First-principles data

When Rb2TeBr2Cl2I2 in C2/m, No. 12 is calculated with GW (G0W0@PBEsol), the theoretical Eg is 3.3 eV. When Ag4SeF2 in P21/m is calculated with DFT-HSE06 (remark: doubtful), the theoretical Eg is 0.4 eV. When MgCd2Zn2O5 in P1, No. 1 is calculated with DFT-HSE06, the theoretical Eg is 2.0 eV. When rhombohedral Lu6MoO12 (-3% uniaxial deformation along [0001], cell otherwise fixed) is calculated with DFT-HSE06, the theoretical Eg is 3.3 eV.